The reaction SiH3Cl(g) → SiH2Cl* + H* (dissociative adsorption) at facing atoms of two dimer rows (bare Si and bare Si) on clean Si(001)-(2×1) surface (periodic cell with a 2.36 nm² cross section) was studied in r2SCAN+rVV10, where its zero-point correction to the activation barrier (from the adsorbed state) equals -0.02 eV, its zero-point correction to the transition-state energy (relative to the separated reactants) equals 0.00 eV, its zero-point correction to the adsorption energy before reaction equals 0.02 eV and its zero-point correction to the reaction energy (from the separated reactants to the product) equals 0.03 eV.